Simulation summary

NiCoVS4 (Imma) by r2SCAN -> magnitude of e²qQ/h at the Co site 23.0 MHz, highest pure quadrupole resonance frequency of cobalt 4.59 MHz, EFG Vzz (V) 2.93 ×10²¹ V/m², EFG asymmetry parameter η at the V site 0.50, magnitude of e²qQ/h at the V site 3.68 MHz, highest pure quadrupole resonance frequency of vanadium 0.767 MHz